DFT results

Task: estimate the PBEsol result for Mg5Zn3SSe7 (R3m).
Answer: average electron effective mass 0.15 m₀

Q: What does LAK give for Hf3SnS3Se5 (P3m1)?
A: The average electron effective mass is 0.55 m₀.

Q: What does PBEsol give for AgAu3O2 (R-3m)?
A: The average electron effective mass is 0.76 m₀.

Q: What does PBE give for a sheet of W3S4Se2 (remark: doubtful)?
A: The average electron effective mass is 0.34 m₀.

Task: estimate the PBEsol result for ScInN2 (C2/m) (-0.75% biaxial strain in the (001) plane).
Answer: average electron effective mass 0.43 m₀

Q: What does PBEsol give for BaCaSn2O6 (Amm2) (using the BaCaTi2O6 cell parameters)?
A: The average electron effective mass is 0.26 m₀.

Q: What does PBE give for Ga2AlPAs2 (Imm2)?
A: The average electron effective mass is 0.07 m₀.

Task: estimate the GFN1-xTB (tight binding) result for GeSi5N8 (Pm) (+1.2% biaxial strain in the (010) plane).
Answer: average electron effective mass 0.90 m₀

Q: What does GFN1-xTB (tight binding) give for ordered Sn0.25Si0.75C (P-43m) (-1.6% uniaxial strain parallel to [111])?
A: The average electron effective mass is 0.52 m₀.

Q: What does PBE give for barium titanium sulfide (R3m)?
A: The average electron effective mass is 0.63 m₀.

Q: What does PBE give for LiLaMo2O8 (I-4) (remark: doubtful)?
A: The average electron effective mass is 3.48 m₀.

Q: What does vdW-DF-C09 give for KLi2AuO2 (Ama2)?
A: The average electron effective mass is 1.14 m₀.